With GGA-PBEsol, we obtain for rhombohedral In7P2As2Sb3 in R3m, No. 160 an elastic constant C33 of 95.87 GPa, an elastic constant C44 of 21.06 GPa, a Poisson's ratio (Hill average) of 0.302 and a Vickers hardness (empirical estimate) of 3.513 GPa. With r2SCAN meta-GGA, we obtain for a (1 0 1)-oriented surface of tetragonal Ta4FeZn in P4/mcc, No. 124 (thickness t = 3.9 Å) a work function of 4.22 eV. Calculations on a (11-20)-oriented surface of trigonal CsScGeBr6 in P312, No. 149 (thickness t = 7.0 Å) with r2SCAN meta-GGA yield an ionization energy of 6.97 eV. Calculations on a (1 1 0)-oriented surface of orthorhombic Ca3FeN3 in Cmcm, No. 63 (thickness t = 12.8 Å) with vdW-DF-cx yield a work function of 1.61 eV. With vdW-DF-cx, we obtain for a Ni_Hg center in trigonal mercury monoxide in P3_221, No. 154 (1/12 substitution) a net spin moment of the cell of 2 μB and a largest spin moment on one atom of 1.502 μB. Calculations on a Bi_Y center (3-fold site) in hexagonal Y3InN2 in P6_3/mmc, No. 194 (1/18 substitution) with AM05 yield a density of states within about 0.4 eV of the Fermi level of 0.364 states/eV per atom. Calculations on a two-dimensional (2D) nanosheet of monoclinic SbGaSe2Te in Pm, No. 6 (2-layer) with HSE06+D3 yield a cleavage energy of 0.26 J/m². With optB88-vdW, we obtain for monoclinic PtSe2Br2 in C2/m, No. 12 a hole mass (harmonic mean over directions) of 0.658 m_e. With r2SCAN+SOC, we obtain for a Cu_Au center in tetragonal Pd2AuZn in P4/mmm, No. 123 (1/8 substitution) a density of states within about 0.4 eV of the Fermi level of 0.258 states/eV per atom. With HSE06 hybrid DFT, we obtain for a Cu_Ga^{×} center (3-fold site) in monoclinic Zr2Cu2Ga3 in P2_1/m, No. 11 (28-site supercell, all Δμ = 0 relative to the elemental phases) (remark: doubtful: it includes the strain energy of another functional's geometry) a formation energy of 1.48 eV. With r2SCAN meta-GGA, we obtain for a Hf_Zr center in cubic Zr6GaBi in Pm-3, No. 200 (1/24 substitution) a substitution energy of 0.24 eV. Calculations on a (1 1 0)-oriented surface of tetragonal Sc2ZnAl in P4/mmm, No. 123 (thickness t = 7.0 Å) with r2SCAN meta-GGA yield a work function of 4.00 eV. With SevenNet-0 (machine-learned potential), we obtain for SrInN in P4/nmm a volume of 21.3 Å³ per atom. Calculations on a (1 1 0)-oriented surface of monoclinic Bi2Ge2O7 in C2/m, No. 12 (thickness t = 5.7 Å) with HSE06 hybrid DFT yield a calculated smallest direct gap of 4.111 eV. Calculations on a (11-20)-oriented surface of trigonal ZrMo2SiC4 in P3m1, No. 156 (thickness t = 8.5 Å) with GGA-PBEsol yield a density of states within about 0.2 eV of the Fermi level of 0.471 states/eV per atom. Calculations on a (1 0 0)-oriented surface of tetragonal CaMnSb2 in P4/nmm, No. 129 (thickness t = 10.7 Å) with mBEEF (remark: not the ground state; doubtful) yield a work function of 4.25 eV. With HSE06 hybrid DFT, we obtain for a F_O center (site 1 of 2) in tetragonal TaTi2O6 in P4_2/mnm, No. 136 (1/24 substitution) a density of states within about 0.4 eV of the Fermi level of 0.017 states/eV per atom, a net spin moment of the cell of 5 μB and a largest spin moment on one atom of 0.714 μB. Calculations on MoIr8 in I4/mmm with GGA-PBEsol (remark: without LO-TO splitting) yield a highest zone-center phonon of 226 cm⁻¹. Calculations on a (11-20)-oriented surface of trigonal Mg6Pd2Cu in P-3m1, No. 164 (thickness t = 9.1 Å) with r2SCAN meta-GGA yield a work function of 3.92 eV. With GGA-PBEsol, we obtain for Fe10GaSn5 in Immm a mean distance from Sn to its 12 nearest neighbours of 2.772 Å. With GGA-PBEsol, we obtain for a (0 1 0)-oriented surface of monoclinic AuCoS2 in P2/c, No. 13 (thickness t = 6.6 Å) a work function of 4.99 eV. With r2SCAN meta-GGA, we obtain for rhombohedral TlO3Cl in R3m, No. 160 a lattice constant a of 6.049 Å, a density of 5.587 g/cm³, a mean distance to the nearest neighbour of 1.795 Å and a mean distance from Cl to its 3 nearest neighbours of 1.498 Å. When it is measured, a = 6.06, c = 8.15 Å (G0_7) and the density is 5.5 g/cm³ (trigonal). With DFT-LDA, we obtain for the (0001) surface of MoGe2 in P6222 (6.7 Å film) a work function of 4.66 eV. Calculations on monoclinic KNa2H3Cl6 in C2/m, No. 12 with r2SCAN meta-GGA (remark: doubtful) yield a hole mass (harmonic mean over directions) of 1.360 m_e. Calculations on tetragonal SnPbTi2O6 in I4mm, No. 107 with RS-DDH yield a median energy of the optical transitions of 7.639 eV. Calculations on a (0 0 1)-oriented surface of orthorhombic ordered K0.5Li0.5CuCl2 in I222, No. 23 (thickness t = 16.0 Å) with HSE06 hybrid DFT yield a mean distance to the nearest neighbour of 2.322 Å, a distance between the film's outermost nuclei of 15.03 Å and a shortest distance between two atoms of 2.134 Å. With GGA-PBEsol, we obtain for a V_Ga^{×} center in orthorhombic PbGaBO4 in Pnma, No. 62 (28-atom supercell) a calculated widest gap near the Fermi level of 2.805 eV and a calculated gap between filled and empty levels of 0.000 eV. Calculations on a (0 0 1)-oriented surface of orthorhombic HfTi2Sb in Cmcm, No. 63 (thickness t = 7.8 Å) with HSE06 hybrid DFT (remark: doubtful: it includes the strain energy of another functional's geometry) yield a surface energy of 1.95 J/m². Calculations on the (100) surface of Ti8In in I4/mmm (4.4 Å film) with r2SCAN meta-GGA yield a work function of 3.44 eV. With HSE12s, we obtain for a two-dimensional (2D) nanosheet of monoclinic ordered GeSe0.75Te0.25 in P2_1/m, No. 11 (1-layer) a calculated smallest direct gap of 1.565 eV. Calculations on a (1 0 0)-oriented surface of tetragonal ordered Mg0.4Cd0.2Zn0.4S in I-4m2, No. 119 (thickness t = 7.8 Å) with r2SCAN+D3(BJ)-ATM yield a surface energy of 0.67 J/m². Calculations on a V_Nb^{×} center (site 2 of 5) in tetragonal TaNb14Mo in P4/mmm, No. 123 (32-site supercell, all Δμ = 0 relative to the elemental phases) with AM05 (remark: doubtful: it includes the strain energy of another functional's geometry) yield a formation energy of 3.05 eV.